Computed values

Crystal; Symmetry; Case; Functional; Result
HgPb₆Se₈Zn; P2/m; biaxial ε_∥ = -2.4%, (001) plane; DFT (PBE); "largest Hg–ligand distance in the first coordination shell 2.563 angstrom; out-of-plane strain normal to (001) 1.472 %"
Ag₂HgO₄Si; Pc; +1.6% strain applied along the [010] axis; DFT (PBEsol); "largest Hg–ligand distance in the first coordination shell 2.434 angstrom; average Poisson strain -0.742 %"
MgHg3S3Se; Pm; -2% biaxial strain in the (001) plane; DFT (PBE); "largest Hg–ligand distance in the first coordination shell 2.666 angstrom; out-of-plane strain normal to (001) 2.198 %"
CdClHgP; Pmm2; biaxial ε_∥ = +1.2%, (010) plane; DFT (PBE); "largest Hg–ligand distance in the first coordination shell 2.440 angstrom; out-of-plane strain normal to (010) -0.343 %"